Computed values

Task: estimate the detailed balance with unit sticking on r²SCAN+rVV10//rev-vdW-DF2 result for NH3_ads on molybdenum (110) (remark: the same calculation in rev-vdW-DF2 missed its lab check on binding energies).
Answer: log10 k_des (s⁻¹) at 200 °C 3.3, log10 k_des (s⁻¹) at 300 °C 5.4 and log10 k_des (s⁻¹) at 400 °C 6.8

Q: What does detailed balance with unit sticking on RPBE//rev-vdW-DF2 give for NO_ads on ruthenium (0001) (remark: the same calculation in rev-vdW-DF2 missed its lab check on binding energies)?
A: The log10 k_des (s⁻¹) at 200 °C is -6.0, the log10 k_des (s⁻¹) at 300 °C is -2.1 and the log10 k_des (s⁻¹) at 400 °C is 0.7.

Q: What does detailed balance with unit sticking on optB88-vdW//rev-vdW-DF2 give for CH3CH(CH3)CH3 adsorbed on the Al-terminated θ-CuAl2(001) surface (remark: the same calculation in rev-vdW-DF2 missed its lab check on binding energies)?
A: The log10 k_des (s⁻¹) at 200 °C is 10.9, the log10 k_des (s⁻¹) at 300 °C is 11.6 and the log10 k_des (s⁻¹) at 400 °C is 12.0.

Q: What does detailed balance with unit sticking on RPBE//rev-vdW-DF2 give for AlF3_ads on rhodium (211) (remark: the same calculation in rev-vdW-DF2 missed its lab check on binding energies)?
A: The log10 k_des (s⁻¹) at 200 °C is 7.4, the log10 k_des (s⁻¹) at 300 °C is 8.8 and the log10 k_des (s⁻¹) at 400 °C is 9.8.

Task: estimate the detailed balance with unit sticking on RPBE//rev-vdW-DF2 result for NH3 adsorbed on Si-terminated ZrSi2(021) (axes c < a < b) (remark: the same calculation in rev-vdW-DF2 missed its lab check on binding energies).
Answer: log10 k_des (s⁻¹) at 200 °C 11.4, log10 k_des (s⁻¹) at 300 °C 12.2 and log10 k_des (s⁻¹) at 400 °C 12.6

Task: estimate the detailed balance with unit sticking on r²SCAN+rVV10//rev-vdW-DF2 result for BH3_ads on iridium (211) (remark: the same calculation in rev-vdW-DF2 missed its lab check on binding energies; some starts fell apart, so it may be short-lived).
Answer: log10 k_des (s⁻¹) at 200 °C -13.4, log10 k_des (s⁻¹) at 300 °C -8.2 and log10 k_des (s⁻¹) at 400 °C -4.6

Q: What does detailed balance with unit sticking on optB88-vdW//rev-vdW-DF2 give for CH3C(CH3)O on the Si/Ti-terminated C54 TiSi2(131) surface (a < b < c setting) (remark: the same calculation in rev-vdW-DF2 missed its lab check on binding energies)?
A: The log10 k_des (s⁻¹) at 200 °C is -3.2, the log10 k_des (s⁻¹) at 300 °C is 0.6 and the log10 k_des (s⁻¹) at 400 °C is 3.2.

Q: What does detailed balance with unit sticking on r²SCAN+rVV10//rev-vdW-DF2 give for the H2O adsorbate on a Sc/Si-terminated ScSi(010) slab (bulk axes c < a < b) (remark: the same calculation in rev-vdW-DF2 missed its lab check on binding energies)?
A: The log10 k_des (s⁻¹) at 200 °C is 5.7, the log10 k_des (s⁻¹) at 300 °C is 7.3 and the log10 k_des (s⁻¹) at 400 °C is 8.3.

Task: estimate the detailed balance with unit sticking on optB88-vdW//rev-vdW-DF2 result for (CH3)3CNH2 adsorbed on Si-terminated hexagonal MoSi2(10-11) (remark: the same calculation in rev-vdW-DF2 missed its lab check on binding energies).
Answer: log10 k_des (s⁻¹) at 200 °C 5.0, log10 k_des (s⁻¹) at 300 °C 7.2 and log10 k_des (s⁻¹) at 400 °C 8.6

Q: What does detailed balance with unit sticking on r²SCAN+rVV10//rev-vdW-DF2 give for AlCl adsorbed on the (110) facet of Al3Ta with Al as the terminating layer (remark: the same calculation in rev-vdW-DF2 missed its lab check on binding energies; some starts fell apart, so it may be short-lived)?
A: The log10 k_des (s⁻¹) at 200 °C is -3.2, the log10 k_des (s⁻¹) at 300 °C is 0.1 and the log10 k_des (s⁻¹) at 400 °C is 2.3.

Q: What does detailed balance with unit sticking on r²SCAN+rVV10//rev-vdW-DF2 give for Al/Rh-terminated RhAl(110) with adsorbed SiO (remark: the same calculation in rev-vdW-DF2 missed its lab check on binding energies)?
A: The log10 k_des (s⁻¹) at 200 °C is -16.4, the log10 k_des (s⁻¹) at 300 °C is -10.7 and the log10 k_des (s⁻¹) at 400 °C is -6.7.

Task: estimate the detailed balance with unit sticking on optB88-vdW//rev-vdW-DF2 result for CH3C(CH2)CH3 adsorbed on Al-terminated RuAl(100) (remark: the same calculation in rev-vdW-DF2 missed its lab check on binding energies).
Answer: log10 k_des (s⁻¹) at 200 °C 7.6, log10 k_des (s⁻¹) at 300 °C 9.3 and log10 k_des (s⁻¹) at 400 °C 10.5

Q: What does detailed balance with unit sticking on RPBE//rev-vdW-DF2 give for MoF3 adsorbed on the (110) facet of Mo5Si3 with Si as the terminating layer (remark: the same calculation in rev-vdW-DF2 missed its lab check on binding energies)?
A: The log10 k_des (s⁻¹) at 200 °C is -3.1, the log10 k_des (s⁻¹) at 300 °C is 0.6 and the log10 k_des (s⁻¹) at 400 °C is 3.2.

Q: What does detailed balance with unit sticking on r²SCAN+rVV10//rev-vdW-DF2 give for NiCl2 adsorbed on the (111) facet of NiSi2 with Si as the terminating layer (remark: the same calculation in rev-vdW-DF2 missed its lab check on binding energies)?
A: The log10 k_des (s⁻¹) at 200 °C is -12.3, the log10 k_des (s⁻¹) at 300 °C is -7.3 and the log10 k_des (s⁻¹) at 400 °C is -3.9.

Q: What does detailed balance with unit sticking on r²SCAN+rVV10//rev-vdW-DF2 give for SiH2I2 on Si-terminated RhSi(011) in the MnP structure, indexed with b < a < c (remark: the same calculation in rev-vdW-DF2 missed its lab check on binding energies; some starts fell apart, so it may be short-lived)?
A: The log10 k_des (s⁻¹) at 200 °C is 8.4, the log10 k_des (s⁻¹) at 300 °C is 9.8 and the log10 k_des (s⁻¹) at 400 °C is 10.8.

Q: What does detailed balance with unit sticking on rev-vdW-DF2 give for CH3F adsorbed on Cu(111) (remark: this method missed its lab check on binding energies)?
A: The log10 k_des (s⁻¹) at 200 °C is 12.6, the log10 k_des (s⁻¹) at 300 °C is 12.7 and the log10 k_des (s⁻¹) at 400 °C is 12.8.